freestanding (01-12)-oriented α-Al2O3 (corundum structure, R-3c) film 8 cation layers thick, hkl in the 4.8 × 4.8 × 13.0 Å cell setting, 1 HF/24 Å² adsorbed on each face; one-shot HSE06 on r²SCAN+rVV10 orbitals and geometries (remark: not checked against measurements); surface energy per unit area (mean of both faces, relative to the crystal and free HF at 0 K): 0.47 J m-2; total energy referenced to the bulk alpha phase (corundum structure, R-3c) and isolated HF molecules (T = 0 K): 89.6 meV per cation; binding energy per adsorbed HF relative to the pristine film (negative for favorable binding): -2.016 eV